Simulation summary

r2SCAN+D3(BJ) run on TiAs2S6 (R3, rhombohedral), under biaxial strain of +0.75% in the (0001) plane (remark: without LO-TO splitting) finished: highest optical phonon frequency at Γ = 408 cm-1